amorphous gallium zinc oxide with an atomic Ga:Zn ratio of 1:2, Zn atom (bonded to 4 O at 1.93 to 2.14 Å), pristine, quenched model 3
functional: LAK on r2SCAN geometries
remark: such values missed their lab check; a learned potential made the glass
electric quadrupole interaction constant C_Q(⁶⁷Zn): 18.6 MHz

amorphous indium zinc oxide with an atomic In:Zn ratio of 1:5, Zn atom (bonded to 4 O at 1.98 to 2.19 Å), pristine, quenched model 3
functional: LAK on r2SCAN geometries
remark: such values missed their lab check; a learned potential made the glass
electric quadrupole interaction constant C_Q(⁶⁷Zn): -17.6 MHz

amorphous gallium zinc oxide with an atomic Ga:Zn ratio of 1:1, Zn atom (bonded to 4 O; 3.07 Å from the defect) at an O vacancy (charge 0; the missing O was bonded to 2 Ga and 1 Zn; nearest metals Ga at 1.4 Å, Zn at 1.8 Å, Ga at 2.0 Å, Zn at 3.1 Å and Zn at 3.2 Å)
functional: DFT-r2SCAN
remark: such values missed their lab check; a learned potential made the glass
electric quadrupole interaction constant C_Q(⁶⁷Zn): 21.1 MHz
quadrupolar asymmetry parameter ηQ: 0.68

amorphous indium zinc oxide with an atomic In:Zn ratio of 1:2, Zn atom (bonded to 4 O; 3.34 Å from the defect) at interstitial H (charge -1; as H on metal; nearest metals In at 1.8 Å, Zn at 1.9 Å, Zn at 2.1 Å, In at 2.9 Å and In at 2.9 Å)
functional: DFT-r2SCAN
remark: such values missed their lab check; a learned potential made the glass; usually not the lowest form at this charge; the sign means little, as η is near 1
electric quadrupole interaction constant C_Q(⁶⁷Zn): 13.5 MHz
quadrupolar asymmetry parameter ηQ: 0.91